DFT results

Crystal, Symmetry, System, Functional, Remark, Electron affinity [eV]
HgPtCl6, C2/m, "sheet, 1 layer", rVV10, -, 5.76
WMoS₃Se, "P2/m, #10", "2D slab, 1 layer", HSE12s, doubtful, 3.76
Mg2ZnS2Se, Cmc21, "(100) surface, 17.9 Å film", LDA, -, 3.58
YAgS₂(001) slab, "P4̄2₁m, #113", 12.2 Å film, HSE, -, 3.15
NaF3, R-3m, "(11-20) surface, 7.4 Å film", HSE12, -, 4.93
Mg₆S₅Se(010) slab, "C2/m, #12", 5.5 Å film, HSE, -, 3.63
FeBi2HfO6, P21/c, "(010) surface, 12.0 Å film", GGA-PBEsol, -, 3.96
MgCdZnSe3, P63mc, "(10-10) surface, 3.6 Å film", GAM, -, 3.45
V₂MoO₆(100) slab, "P4₂/mnm, #136", 4.7 Å film, r2SCAN+rVV10, -, 5.42
RhTaO4, P2/c, "(001) surface, 7.7 Å film", r²SCAN, -, 5.58
Ca₆S₅(010) slab, "C2/m, #12", 11.9 Å film, HISS, -, 1.90
CaYCuTe₃(010) slab, "P2₁/m, #11", 4.2 Å film, r2SCAN+rVV10+SOC, -, 3.41